(10-14)-oriented NiCl2 surface, reaction Ni(NMe3)* + 2 Cl* → Ni vacancy + NiCl2(NMe3)(g) at a top Ni atom (originally bonded to 5 Cl), periodic surface cell, 1.44 nm² in area by HSE06-D3(BJ)//r²SCAN+rVV10 (remark: not checked against measurements) -> desorption energy (E_des) of the etch product 3.08 eV
(0001)-oriented LaF3 surface, reaction La(NMe2)3* → La vacancy + La(NMe2)3(g) at a top La atom (originally bonded to 9 F), periodic surface cell, 1.33 nm² in area by rev-vdW-DF2//r²SCAN+rVV10 (remark: not checked against measurements; a state may be metastable) -> desorption energy (E_des) of the etch product 4.17 eV
(100)-oriented HfF4 surface, reaction Hf(HCOO)2* + 2 F* → Hf vacancy + HfF2(HCOO)2(g) at a top Hf atom (originally bonded to 6 F), periodic surface cell, 1.52 nm² in area by HSE06-D3(BJ)//r²SCAN+rVV10 (remark: not checked against measurements) -> desorption energy (E_des) of the etch product 4.19 eV
chlorine-terminated m-HfO2(-111) with a Cl surface density of 9.2 nm⁻², reaction Hf(CH3)* + 3 Cl* → Hf vacancy + HfCl3(CH3)(g) at a top Hf atom (originally bonded to 4 O and 3 Cl), periodic surface cell, 1.31 nm² in area by HSE06-D3(BJ)//r²SCAN+rVV10 (remark: not checked against measurements; includes the strain of a crowded layer; may include a rearrangement of the surface) -> desorption energy (E_des) of the etch product 1.90 eV